monoclinic Cs2YBiS4 (space group P2/c) by HSE → theoretical least direct gap 3.38 eV, theoretical band gap with spin-orbit coupling 2.36 eV
cubic Na3Al2(PO4)3 (space group Ia-3d) by r²SCAN → volume 10 Å³ per atom
tetragonal Ag3InF6 (space group P4_2/mcm) by r2SCAN+rVV10, averaged at 300 K → mean hole mass 3.36 mₑ
triclinic Sn3Ge19Si4 (space group P1) by r2SCAN+rVV10 → density 4.95 g/cm³, energy above competing phases 48 meV/atom, cohesive energy 4.06 eV/atom
rhombohedral MnHfO3 (0001) (space group R-3), slab: large by the study of adsorption in HSE06+D4 (starting from r2SCAN's structures) → adsorption energy of CO by HSE06+D4 -0.41 eV
orthorhombic arsenic monosulfide (space group Pbcn), substitutional germanium impurity at the arsenic site (GeAs) by r2SCAN+rVV10, against HSE06's band edges → defect's deepest level, from the nearer band edge 0.08 eV, dopant acceptor level above the valence-band top 0.08 eV
Ba2Sr4Cd3Mo3O18 (space group P-3) by HSE → theoretical band gap 3.8 eV
tetragonal Cu16Zn8Si7PoTe32 (space group P-42m) by HSEsol → formation energy -0.3 eV per atom
orthorhombic TiGe2O6 (space group Pmn2_1) by HSE → theoretical least direct gap 3.36 eV, theoretical band gap with spin-orbit coupling 3.36 eV
Pd2B (space group Pnnm), (110) surface, slab: large by BEEF-vdW, on RPBE's structures → adsorption energy of H by BEEF-vdW -0.06 eV, adsorption energy of S by BEEF-vdW -1.00 eV, adsorption energy of H less that of S by BEEF-vdW 0.93 eV
MoIrB (space group Pnma), (011) surface by r²SCAN → work function 5.3 eV
triclinic Sc2TiO5 (space group P1) by HSE → theoretical least direct gap 5.14 eV
Cs5SbO5 (space group Pna21), no spin by r²SCAN → volume 27 Å³ per atom
tetragonal SrBe2P2 (space group I4/mmm) by the study of doping limits (r2SCAN+rVV10, against HSE06's band edges) → p-type doping limit above the valence-band top -0.33 eV, n-type doping limit below the conduction-band bottom -0.18 eV
rhombohedral Pt4ZnGa4Si3 (10-14) (space group R3m) by r²SCAN → surface energy 1.0 J/m²
rhombohedral BaPbTe2 (space group R-3m) by r2SCAN+rVV10 → density 6.44 g/cm³, energy above competing phases 33 meV/atom, cohesive energy 3.85 eV/atom
Bi2ZnTiMoO9 (space group Cm) by r2SCAN+rVV10 → density 7.40 g/cm³, energy above competing phases 131 meV/atom, cohesive energy 5.09 eV/atom
rhombohedral KSmTe2 (space group R-3m) by DD-r2SCANH (remark: 4f levels left out) → theoretical band gap 2.3 eV
tetragonal Mn3Ge by r²SCAN → volume 13 Å³ per atom
BaCu2O4 (space group I41/a) by r²SCAN → density 5.87 g/cm³, energy above competing phases 42 meV/atom, cohesive energy 4.43 eV/atom
rhombohedral LiSr7Bi3Te3 (space group R3) by r2SCAN+rVV10 → formation energy -1.4 eV per atom
PbSb2O6-type CaSb2O6 (space group P-31m), (0001) surface, another cut by r²SCAN (remark: may be polar) → surface energy 2.2 J/m²
rhombohedral La2Ni2Se (space group R-3m) by r²SCAN → formation energy -1.1 eV per atom
La6TeO12 (space group R-3) by r²SCAN → shear modulus 54 GPa, Young's modulus 143 GPa